First-principles data

Crystal, Space group, Theory, Result
Pd2PtAg, Cmmm, r2SCAN, mean Bader basin volume (Pd) 15.0 Å³; mean Bader basin volume (Pt) 17.2 Å³; mean Bader basin volume (Ag) 14.5 Å³
Cs2PbCuCl5, Cmc21, r2SCAN+rVV10, mean Bader basin volume (Cs) 35.9 Å³; mean Bader basin volume (Pb) 24.7 Å³; mean Bader basin volume (Cu) 17.9 Å³; mean Bader basin volume (Cl) 32.1 Å³